Simulation summary

CaSmCuO3Cl (space group P4/nmm) by r2SCAN shifted to the HSE06 gap (remark: 4f levels left out) → onset of direct absorption at 1 per μm 3.58 eV, calculated onset above band gap 0.83 eV, onset of direct absorption at 10 per μm 3.58 eV, direct absorption at 589 nm 0.00 per μm, efficiency of an ideal solar cell 0.5 μm thick by direct absorption 0.7 %
Mn3VCl8 (space group R-3m) by r2SCAN+U+rVV10 shifted to the HSE06 gap → onset of direct absorption at 1 per μm 3.95 eV, calculated onset above band gap 0.09 eV, onset of direct absorption at 10 per μm 6.58 eV, direct absorption at 589 nm 0.00 per μm, efficiency of an ideal solar cell 0.5 μm thick by direct absorption 0.0 %
NaSCN·2H2O (space group C2/c) by r2SCAN+rVV10 shifted to the HSE06 gap → onset of direct absorption at 1 per μm 5.57 eV, calculated onset above band gap 0.27 eV, onset of direct absorption at 10 per μm 5.84 eV, direct absorption at 589 nm 0.00 per μm, efficiency of an ideal solar cell 0.5 μm thick by direct absorption 0.0 %
LiSrIrF6 (space group P312) by r2SCAN shifted to the HSE06 gap + spin-orbit coupling → onset of direct absorption at 1 per μm 5.27 eV, calculated onset above band gap 0.85 eV, onset of direct absorption at 10 per μm 8.92 eV, direct absorption at 589 nm 0.00 per μm, efficiency of an ideal solar cell 0.5 μm thick by direct absorption 0.0 %